{"formula": "C₂SiV", "sg": "#156", "xc": "PET-MAD-S 1.6 (machine-learned potential)", "single-crystal elastic constant C44 [GPa]": 91.80, "Poisson's ratio from the Hill-averaged bulk and shear moduli": 0.271, "polycrystalline longitudinal sound velocity [km s⁻¹]": 9.661, "v_t (polycrystal) [km s⁻¹]": 5.414, "θ_D from the mean sound velocity [K]": 809.5}
{"formula": "CMo₄N₅Ta₂", "sg": "#156", "xc": "PET-OMat-S (machine-learned potential)", "single-crystal elastic constant C44 [GPa]": 247.1, "Poisson's ratio from the Hill-averaged bulk and shear moduli": 0.252, "polycrystalline longitudinal sound velocity [km s⁻¹]": 7.348, "v_t (polycrystal) [km s⁻¹]": 4.231, "θ_D from the mean sound velocity [K]": 639.9}
{"formula": "In₃P₂Sb", "sg": "#156", "xc": "GGA-PBEsol", "remark": "doubtful", "single-crystal elastic constant C44 [GPa]": 23.33, "Poisson's ratio from the Hill-averaged bulk and shear moduli": 0.379, "estimated Vickers hardness (empirical correlation) [GPa]": 2.275, "polycrystalline longitudinal sound velocity [km s⁻¹]": 3.851, "v_t (polycrystal) [km s⁻¹]": 1.702, "θ_D from the mean sound velocity [K]": 188.1}
{"formula": "Al₃B₂GaN₆", "sg": "#156", "xc": "PET-MAD-S 1.6 (machine-learned potential)", "single-crystal elastic constant C44 [GPa]": 111.9}
{"formula": "FeNi5", "sg": "P-3m1", "xc": "PET-OMat-S (machine-learned potential)", "single-crystal elastic constant C44 [GPa]": 78.80}
{"formula": "Al₂GaPt₂", "sg": "#156", "xc": "MACE-MPA-0 (machine-learned potential)", "single-crystal elastic constant C44 [GPa]": 62.53}
{"formula": "CdS₂Si", "sg": "#187", "xc": "LDA", "single-crystal elastic constant C44 [GPa]": 22.05}
{"formula": "Y2GaAlN4", "sg": "P3m1", "xc": "SevenNet-l3i5 (machine-learned potential)", "single-crystal elastic constant C44 [GPa]": 24.01}
{"formula": "La₂O₆SnTi", "sg": "#148", "xc": "MACE-MPA-0 (machine-learned potential)", "single-crystal elastic constant C44 [GPa]": 16.17, "Poisson's ratio from the Hill-averaged bulk and shear moduli": 0.387, "polycrystalline longitudinal sound velocity [km s⁻¹]": 4.615, "v_t (polycrystal) [km s⁻¹]": 1.983, "θ_D from the mean sound velocity [K]": 271.9}
{"formula": "NO₂SbSr", "sg": "#140", "xc": "MACE-MPA-0 (machine-learned potential)", "single-crystal elastic constant C44 [GPa]": 92.14, "Poisson's ratio from the Hill-averaged bulk and shear moduli": 0.242, "polycrystalline longitudinal sound velocity [km s⁻¹]": 6.329, "v_t (polycrystal) [km s⁻¹]": 3.692, "θ_D from the mean sound velocity [K]": 509.9}
{"formula": "BiLi₂NbO₆", "sg": "#146", "xc": "SevenNet-l3i5 (machine-learned potential)", "single-crystal elastic constant C44 [GPa]": 8.15, "Poisson's ratio from the Hill-averaged bulk and shear moduli": 0.371, "polycrystalline longitudinal sound velocity [km s⁻¹]": 4.100, "v_t (polycrystal) [km s⁻¹]": 1.855, "θ_D from the mean sound velocity [K]": 269.2}
{"formula": "Al₂Sn", "sg": "#180", "xc": "PET-OMat-S (machine-learned potential)", "single-crystal elastic constant C44 [GPa]": 3.43}